First-principles data

Calculations on an N atom (bonded to 3 H, and to Zr of the surface; donating an H bond to O) of intact adsorbed NH3 on hydroxylated monoclinic ZrO2(-111) surface (4.5 bridging OH/nm²) (adsorption density 0.75 nm⁻²) with r²SCAN on r²SCAN+rVV10 geometries (remark: a bond of the surface opens) yield a Q_Bader of N (ground state) of -1.32 e, a q_Bader(N) with the core hole (hole charge included) of -1.32 e and a ΔN_Bader of the adsorbate (core-hole state minus ground state, overestimates charge transfer) of 0.18. With r²SCAN, we obtain for an interstitial hydrogen atom neighboring a scandium-for-gallium substitution in GaN (charge -1, atom: N with 3 Ga at 1.90 to 1.95 Å and 1 Sc at 2.08 Å, 2.1 Å from the defect) a QTAIM atomic charge of N in the ground state of -1.67 e and a shift in the QTAIM atomic charge of N from its value in the defect-free crystal of -0.06 e. With r²SCAN on r²SCAN+rVV10 geometries, we obtain for a surface N atom (bonded to H and Al, and to Si of the adsorbate; accepting an H bond from N; level with the adsorbate-free surface's top heavy atom) beside the adsorbed product of the step N-H* + SiCl4 → N-SiCl3* + HCl on AlN(10-10), with one NH2 on each top Al and one H on each top N (coverage 1.08 per nm²) (remark: the product may have lower forms) a Q_Bader of N (ground state) of -1.96 e and a q_Bader(N) with the core hole (hole charge included) of -1.57 e. Calculations on a surface N atom (bonded to 2 H, O and Hf; donating an H bond to O; 0.1 Å above the adsorbate-free surface's top heavy atom) beside reacted XeF2 (split into Xe (with no bond to the surface) and 2 × F (on Hf)) on aminated m-HfO2(001) surface with bridging NH2 and bridging OH coverages of 3.8 and 3.8 nm⁻², respectively (adsorption density 0.95 nm⁻²) with r²SCAN on r²SCAN+rVV10 geometries (remark: the surface is metastable, as it has a lower form; other products may be lower; less sure, as electrons probably drifted into a level that the hole pulls down) yield a q_Bader(N) with the core hole (hole charge included) of -0.91 e. With r²SCAN on r²SCAN+rVV10 geometries, we obtain for an N atom (bonded to N, and to N and Si of the surface) of intact adsorbed N2O on β-Si3N4 (0001) surface without adsorbates (adsorption density 0.67 nm⁻²) (remark: the surface is metastable, as it has a lower form) a Q_Bader of N (ground state) of -0.33 e. Calculations on a vacancy of B next to interstitial H in h-BN (P63/mmc) (at the measured lattice, charge -2) with r²SCAN yield a net Bader charge of one nitrogen atom located 1.3 Å from the centre of the defect of -2.04 e, a net Bader charge of one nitrogen atom located 1.5 Å from the centre of the defect of -2.12 e, a net Bader charge of one nitrogen atom located 2.1 Å from the centre of the defect of -2.17 e, an average Bader charge of 2 B atoms 2.3 Å from the defect center of 2.21 e, a net Bader charge of one boron atom located 2.4 Å from the centre of the defect of 2.20 e and a net Bader charge of one boron atom located 2.6 Å from the centre of the defect of 2.20 e. Calculations on an N atom (bonded to 2 C and Si; one of 2 alike) of intact adsorbed SiH(NMe2)3 on dried amorphous SiO2, with strained, exposed Si and 1.4 free OH per nm² (coverage 0.69 per nm²) with r²SCAN on r²SCAN+rVV10 geometries (remark: one small patch, and a learned potential made the glass; the surface is metastable, as it has a lower form; at best metastable, as a reacted form is lower) yield a Q_Bader of N (ground state) of -1.58 e, a q_Bader(N) with the core hole (hole charge included) of -1.33 e and a ΔN_Bader of the adsorbate (core-hole state minus ground state, overestimates charge transfer) of 0.08. With r²SCAN on r²SCAN+rVV10 geometries, we obtain for an N atom (in C12H31MoN4, which has no bond to the surface; bonded to 2 C and Mo) of reacted Mo(NtBu)2(NMe2)2 (turned into C12H31MoN4 (with H from the slab, with no bond to the surface)) on H-covered Ru(0001) (θ = 1 ML, fcc sites) (adsorption density 0.63 nm⁻²) (remark: other products may be lower) a Q_Bader of N (ground state) of -1.19 e.